(11-20)-oriented TaNb2VN4 surface (No. 187), 5.8-Å-thick slab by r²SCAN (remark: doubtful: it includes the strain energy of another functional's geometry) → surface energy 3.01 J/m²
(010)-oriented Cs2CaClI3 surface (No. 71), 15.1-Å-thick slab by HSE06 → electron affinity 1.49 eV
ZrOTe (No. 129), two-dimensional structure, 2 ML by HISS+SOC → ionization energy 5.62 eV
Mg2SiO4 (No. 36), Re incorporated on the Mg sublattice (4-fold site), substitution level 1/12 by PBEsol → net spin moment of the cell 3 μB, largest spin moment on one atom 1.562 μB